{"formula": "O-vacancy defect with 2 added H near the interface of amorphous SiO2 on amorphous InGaZnO4, model 2", "case": "0.5 Å from interface 2 on the amorphous InGaZnO4 side", "xc": "TASK", "remark": "one site in one model; shallow levels aren't counted; the passivant doesn't stay bonded at the defect; a nearby site is lower; a lower state of another sort isn't counted; includes a wider rearrangement of the stack", "q(EF = E_VBM), a-InGaZnO4 [e]": 4, "thermodynamically stable charge state for EF at the a-InGaZnO4 CBM [e]": 2}
{"formula": "an O vacancy with added 2 H near the interface of amorphous Al2O3 on amorphous InGaZnO4", "case": "0.2 Å into the amorphous InGaZnO4 from interface 1", "xc": "r2SCAN", "remark": "one site in one model; shallow levels aren't counted; the passivant doesn't stay bonded at the defect; its depth differs with its charge", "q(EF = E_VBM), a-InGaZnO4 [e]": 4, "thermodynamically stable charge state for EF at the a-InGaZnO4 CBM [e]": 2}